Crystal  Symmetry  System  Theory  Remark  Result
rhombohedral LaAlO3  -  point defect Ca(Al)  r²SCAN  -  distance from the Ca atom to its nearest neighbour, O (charge 0) 2.11 Å; displacement of the Ca atom from the lattice site (charge 0) 0.06 Å; distance from the Ca atom to its nearest neighbour, O (charge -1) 2.13 Å; displacement of the Ca atom from the lattice site (charge -1) 0.00 Å
ZrN  Fm-3m  in biaxial tension in (100), equal strains in the plane, free along its normal  PBEsol  past the first instability in r2SCAN  mean in-plane true stress (at 10% biaxial strain) 34.4 GPa; mean in-plane true stress (at 12% biaxial strain) 36.1 GPa; mean in-plane true stress (at 14% biaxial strain) 36.4 GPa; mean in-plane true stress (at 16% biaxial strain) 36.3 GPa; mean in-plane true stress (at 18% biaxial strain) 35.7 GPa
clean α-Al2O3(0001) surface  -  reaction Al(OiPr)2* + iPrOH(g) → Al(OiPr)3* + H* (on O) at a top Al atom (originally bonded to 3 O), 1.37 nm² cell  ωB97M-V//r²SCAN+rVV10  not checked against measurements  reaction energy of the ligand's uptake -3.50 eV
OC(O)CHCO/Pt(111) adsorption system  -  -  optB88-vdW//rev-vdW-DF2  the same calculation in rev-vdW-DF2 missed its lab check  formation energy (against H2O(g), CH4(g) and H2(g)) 4.85 eV
ordered Hf0.5Zr0.5O2  P-1  point defect Fe(Zr), an ordered alloy, with the pure elements as reservoirs  r²SCAN with HSE06 band edges  not checked against measurements  formation energy with Fermi level in mid gap 7.12 eV; most stable charge with Fermi level in mid gap -1 e
2H-MoSe2 (P63/mmc) with Cl on 6.25% of the Se sites (2.0×10²¹ cm⁻³)  -  bulk layered crystal, periodic array of neutral dopants, at the undoped r2SCAN+rVV10 lattice, site symmetry 3m, no spin-orbit coupling  HSE06 on r²SCAN+rVV10 geometries  not checked against measurements; another form is close in energy, and other methods may prefer it; its carriers are neither clearly free nor bound  calculated mean energy of the majority-spin impurity band in the gap (above the valence band edge) 1.01 eV; calculated bottom of the majority-spin impurity band in the gap (above the valence band edge) 0.58 eV; calculated top of the majority-spin impurity band in the gap (above the valence band edge) 1.59 eV; filling of the majority-spin impurity band in the gap 89 %; share on Cl of the majority-spin impurity band in the gap 6 %; share on Cl's neighbors of the majority-spin impurity band in the gap 82 %
monoclinic HfO2(-111), bare  -  reaction H2S → SH* + H* (dissociative adsorption), 1.31 nm² cell  r²SCAN+rVV10  -  H-O distance at the transition state (a bond that the reaction forms) 1.50 Å; S-Hf distance at the transition state (a bond that the reaction forms) 2.75 Å; H-S distance at the transition state (a bond that the reaction breaks) 1.47 Å; lower bound on the transition state's imaginary frequency 201 cm-1
W substituting for Ni at the (101) twin boundary in MnP-type NiSi  -  0.99 solute atoms per nm²  RPBE  not checked against measurements; a lower structure may exist  segregation energy from the same sort of site in bulk NiSi (negative if bound) (most stable site) -0.15 eV
α-cristobalite SiO2(101) surface with 4.9 single silanol groups per nm²  -  band of the torsion of OH bonded to Si (mixed with the Si-O stretch of OH bonded to Hf and Si; one mode per cell) at the reacting site after the step O-Hf(OMe)3* → O-HfH(OMe)2* + H2C=O (earlier: Hf(OMe)4 monomer binds at O-H and loses OMe as MeOH), 1.6 nm² cell  r²SCAN+rVV10  not checked against measurements; the product may have lower forms  infrared intensity (per cell, field normal to the surface) 0.9 km/mol
amorphous ternary oxide containing indium and zinc in a mole ratio of 2 to 1  -  O atom (neighbours In at 2.11 Å (which has 4 O), In at 2.18 Å (6 O), In at 2.19 Å (5 O), In at 2.23 Å (5 O); 2.67 Å from the defect) at an O vacancy holding one H (charge -1; as H on metal; the missing O was bonded to 3 In; nearest metals In at 1.7 Å, In at 1.9 Å, In at 2.2 Å, In at 3.3 Å and In at 3.7 Å)  HSE06 ΔSCF on r²SCAN geometries  not checked against measurements; a learned potential made the glass; it may ionize in a larger cell; metals trap two of the electrons, and in HSE06 such forms are almost never as stable as charge +1; without the cell's charged background, about 0.2 eV higher per unit of positive charge  core-level O 1s binding-energy shift (relative to its element's mean in the defect-free film) 0.17 eV
Ge at the Σ3 (112)[1-10] symmetric tilt grain boundary in fcc Rh  -  substituting for Rh 3.6 Å from the boundary plane, one solute atom per 0.71 nm²  r²SCAN  this method missed its lab check  segregation energy from a substitutional site in bulk Rh (negative if bound) -0.03 eV
4H-SiC  P63mc  (B(Si)–C(Si)) defect complex, 4H polytype, charge 0, C1 symmetry, atom: the defect's C, with 4 C as neighbours  r²SCAN  further local modes may be missing  single-atom (Einstein) wavenumber (stiffest axis, with all other atoms held) 772 cm-1; single-atom (Einstein) wavenumber (middle axis, with all other atoms held) 688 cm-1; single-atom (Einstein) wavenumber (softest axis, with all other atoms held) 627 cm-1